First-principles data

Formula  Case  Method  Remark  Result
low-density amorphous structure of InGaZnO₄ at 5.24 grams per cubic centimetre  In atom (bonded to 5 O; 3.95 Å from the defect) at an O vacancy (charge 0; the missing O was bonded to 2 Ga and 1 Zn; nearest metals Zn at 1.5 Å, Ga at 1.5 Å, Ga at 2.6 Å, In at 3.3 Å and In at 3.8 Å)  HSE06 on r2SCAN geometries  such values missed their lab check, which had only other elements; a learned potential made the glass; includes a lasting rearrangement of the glass  C_Q(¹¹⁵In) -289 MHz
amorphous In-Ga-Zn-O (In:Ga:Zn = 5:1:3)  In atom (with a share of the trapped electrons; neighbours O at 2.12, 2.33 and 2.40 Å; H at 2.43 Å; nearest metal In at 2.84 Å; 1.89 Å from the defect) at an O vacancy holding one H (charge -1; as H on metal; the missing O was bonded to 3 In and 1 Zn; nearest metals In at 1.9 Å, Zn at 2.3 Å, In at 2.3 Å, In at 2.5 Å and In at 3.7 Å)  r2SCAN meta-GGA  such values missed their lab check, which had only other elements; a learned potential made the glass; it may ionize in a larger cell; metals trap two of the electrons, and in HSE06 such forms are almost never as stable as charge +1  C_Q(¹¹⁵In) -412 MHz; quadrupole asymmetry parameter η 0.57
amorphous In-Ga-Zn-O (In:Ga:Zn = 3:1:2)  In atom (bonded to 5 O at 2.10 to 2.13 Å), melt-quench model no. 4, without defects  r2SCAN with semicore states  such values missed their lab check, which had only other elements; a learned potential made the glass  C_Q(¹¹⁵In) 352 MHz
amorphous InGaO_x (In/Ga = 1/1)  In atom (bonded to 6 O; 3.88 Å from the defect) at an O vacancy holding two H (charge 0; as two H on metals; the missing O was bonded to 1 In and 2 Ga; nearest metals Ga at 1.8 Å, In at 2.1 Å, Ga at 2.9 Å, Ga at 3.0 Å and Ga at 3.3 Å)  LAK on r2SCAN geometries  such values missed their lab check, which had only other elements; a learned potential made the glass; includes a lasting rearrangement of the glass  C_Q(¹¹⁵In) -237 MHz
amorphous In-Ga oxide (In:Ga = 3:1)  In atom (with a share of the trapped electrons; neighbours O at 2.06, 2.16, 2.27 and 2.47 Å; nearest metal In at 2.80 Å; 3.88 Å from the defect) at interstitial H (charge -1; as a hydroxyl; nearest metals In at 2.7 Å, In at 2.7 Å, In at 2.7 Å, In at 2.8 Å and In at 2.9 Å)  LAK on r2SCAN geometries  such values missed their lab check, which had only other elements; a learned potential made the glass; it may ionize in a larger cell; metals trap two of the electrons, and in HSE06 such forms are almost never as stable as charge +1  C_Q(¹¹⁵In) -375 MHz; quadrupole asymmetry parameter η 0.78
amorphous In-Ga-Zn-O (In:Ga:Zn = 2:2:1)  In atom (bonded to 6 O at 2.16 to 2.30 Å), melt-quench model no. 5, without defects  r2SCAN meta-GGA  such values missed their lab check, which had only other elements; a learned potential made the glass  C_Q(¹¹⁵In) -133 MHz; quadrupole asymmetry parameter η 0.64
amorphous In-Ga-Zn-O (In:Ga:Zn = 1:4:1)  In atom (bonded to 6 O; 2.70 Å from the defect) at interstitial H (charge -1; as a hydroxyl; nearest metals Ga at 2.6 Å, In at 2.7 Å, In at 2.8 Å, In at 2.9 Å and Zn at 2.9 Å)  HSE06 on r2SCAN geometries  such values missed their lab check, which had only other elements; a learned potential made the glass; metals trap two of the electrons, and in HSE06 such forms are almost never as stable as charge +1; includes a lasting rearrangement of the glass  C_Q(¹¹⁵In) -183 MHz
amorphous In-Ga-Zn-O (In:Ga:Zn = 10:1:1)  In atom (bonded to 5 O at 2.08 to 2.19 Å) (the lower in coupling of 2 such), melt-quench model no. 4, without defects  r2SCAN with semicore states  such values missed their lab check, which had only other elements; a learned potential made the glass; the sign means little, as η is near 1  C_Q(¹¹⁵In) 224 MHz
amorphous In-Ga-Zn-O (In:Ga:Zn = 3:1:1)  In atom (bonded to 4 O and 1 H; to 5 O without the defect; 1.77 Å from the defect) at an O vacancy holding one H (charge -1; as H on metal; the missing O was bonded to 3 In; nearest metals In at 1.8 Å, In at 1.9 Å, In at 2.1 Å, Ga at 3.5 Å and In at 3.7 Å)  HSE06 on r2SCAN geometries  such values missed their lab check, which had only other elements; a learned potential made the glass; it may ionize in a larger cell; metals trap two of the electrons, and in HSE06 such forms are almost never as stable as charge +1  C_Q(¹¹⁵In) 84 MHz
amorphous InZnO_x (In/Zn = 1/1)  In atom (bonded to 5 O at 2.06 to 2.21 Å) (the higher in coupling of 2 such), melt-quench model no. 2, without defects  r2SCAN with semicore states  such values missed their lab check, which had only other elements; a learned potential made the glass  C_Q(¹¹⁵In) 267 MHz
amorphous In-Ga-Zn-O (In:Ga:Zn = 1:1:2)  In atom (bonded to 5 O at 2.05 to 2.28 Å), melt-quench model no. 5, without defects  LAK on r2SCAN geometries  such values missed their lab check, which had only other elements; a learned potential made the glass  C_Q(¹¹⁵In) 300 MHz
amorphous In₂O₃ (a-In₂O₃)  In atom (bonded to 6 O at 2.11 to 2.37 Å) (the higher in coupling of 2 such), melt-quench model no. 3, without defects  HSE06 on r2SCAN geometries  such values missed their lab check, which had only other elements; a learned potential made the glass  C_Q(¹¹⁵In) 125 MHz